{"compound": "(11-20) rhombohedral Al3HfPd4 surface", "space_group": "R-3m, #166", "system": "6.6 Å film", "method": "HSE", "work function [eV]": 4.5}
{"compound": "Al2Ru3Ti", "system": "(010)-oriented film, about 13 Å thick ({110} on the underlying cubic axes)", "method": "DFT-LDA", "work function [eV]": 4.9}